crystal & space group & case & method & result \\
\hline
η2-AlCu & C2/m, No. 12 & (100) face, slab thickness = 10.9 Å & GGA-PBE & average nearest-neighbor distance 2.468 Å; slab thickness between the outermost nuclei 9.697 Å; shortest interatomic distance 2.348 Å \\
Mg3Au intermetallic & - & (0001) thin film, roughly 13 Å in thickness, outermost Mg sites occupied by In & GGA-PBE & average nearest-neighbor distance 2.798 Å; thickness excluding van der Waals radii 11.87 Å; distance from a substituent to the closest unsubstituted atom of the slab 3.097 Å \\
In3Se2S & Cm & sheet, 1 layer & PBE+D3(BJ) & average nearest-neighbor distance 2.600 Å; thickness excluding van der Waals radii 5.485 Å; a 3.976 Å; cell length b 20.63 Å \\
niobium tungsten oxide (NbWO4) & Cmmm, No. 65 & (010) face, slab thickness = 10.5 Å & GGA-PBEsol & average nearest-neighbor distance 1.959 Å; slab thickness between the outermost nuclei 9.933 Å; shortest interatomic distance 1.888 Å \\
ordered TiS1.5Se0.5 & Cm, No. 8 & isolated sheet, layer count 2 & PBE+D3(BJ) & average nearest-neighbor distance 2.425 Å; thickness excluding van der Waals radii 9.129 Å; mean interlayer distance 5.958 Å \\
Co2Pd intermetallic & I4/mmm, No. 139 & (110) face, slab thickness = 7.5 Å & GGA-PBE & average nearest-neighbor distance 2.424 Å; slab thickness between the outermost nuclei 5.876 Å; shortest interatomic distance 2.317 Å \\
ruthenium cobalt silicide (RuCoSi4) & C2/m, No. 12 & (110) face, slab thickness = 3.6 Å & GGA-PBEsol & average nearest-neighbor distance 2.302 Å; slab thickness between the outermost nuclei 2.641 Å; shortest interatomic distance 2.269 Å \\
cadmium oxide (CdO) & - & (001) thin film, roughly 7 Å in thickness, outermost Cd sites occupied by Mn & GGA-PBEsol & average nearest-neighbor distance 2.196 Å; thickness excluding van der Waals radii 4.500 Å; distance from a substituent to the closest unsubstituted atom of the slab 2.142 Å \\
Ni & - & (111) film, about 10 Å thick, with Au for the outermost Ni & GGA-PBEsol & average nearest-neighbor distance 2.440 Å; thickness excluding van der Waals radii 8.885 Å \\
α-quartz SiO2 & P3221 & (0001) surface, 5.4 Å film & GGA-PBEsol & average nearest-neighbor distance 1.575 Å; slab thickness between the outermost nuclei 4.474 Å; shortest interatomic distance 1.520 Å \\
scandium aluminum oxide (ScAlO3) & R3c, No. 161 & (11-20) face, slab thickness = 10.1 Å & r²SCAN & average nearest-neighbor distance 1.896 Å; slab thickness between the outermost nuclei 9.235 Å; shortest interatomic distance 1.802 Å \\
ScVAl2 intermetallic & Pmmm, No. 47 & (110) face, slab thickness = 4.6 Å & GGA-PBEsol & average nearest-neighbor distance 2.566 Å; slab thickness between the outermost nuclei 2.774 Å; shortest interatomic distance 2.090 Å \\